| formula | theory | remark | Schottky barrier height for holes [eV] |
|---|---|---|---|
| amorphous ZrO2 covered by Zr3Mn | r²SCAN with HSE06 band edges | a learned potential made the glass; doubtful | 4.23 |